DFT-r2SCAN run on InGa3P3Sb in P3m1, at 2 GPa (remark: without LO-TO splitting) finished: highest zone-center phonon = 378 cm-1
DFT-PBEsol run on tetragonal AgRh4Ti5 in P4/mmm, no. 123 (remark: without LO-TO splitting) finished: highest zone-center phonon = 293 cm-1
DFT-PBEsol run on trigonal ordered Mg0.5Hg0.5S0.25Se0.75 in P3m1, no. 156, at the lattice parameters of Cd2Hg2SSe3 (remark: without LO-TO splitting) finished: highest zone-center phonon = 323 cm-1
HSE12 run on B2 rhodium aluminide (remark: without LO-TO splitting) finished: highest zone-center phonon = 286 cm-1
DFT-r2SCAN run on Y6InBiO2 in Fm-3m (remark: without LO-TO splitting) finished: highest zone-center phonon = 360 cm-1
DFT-HSE06 run on AuZrAsO5 in C2/c (remark: without LO-TO splitting) finished: highest zone-center phonon = 937 cm-1
DFT-r2SCAN run on Si7Ge in I-42m (remark: without LO-TO splitting) finished: highest zone-center phonon = 510 cm-1
DFT-PBEsol run on monoclinic Ba2V3O9 in P21, no. 4, +2.25% uniaxial deformation along [001], cell otherwise fixed (remark: without LO-TO splitting) finished: highest zone-center phonon = 904 cm-1